PBEsol gives Mg2CaP2O8 (space group P-3, no. 147) (remark: doubtful) a harmonic mean of the directional hole effective masses of 3.922 m₀.

HSE06 gives Pt4SeS3 (space group I-42m) a calculated Eg of 1.67 eV.

PBEsol predicts that ordered Sn0.2Si0.3Ge0.5 (space group R3m, no. 160) has a volume of 24.0 Å³ per atom.

DD-r2SCANH predicts that ZnSr2BaSi2O8 (space group P-3m1, no. 164) ((11-20) in-plane biaxial strain of -1.5%) has a calculated Eg of 8.19 eV.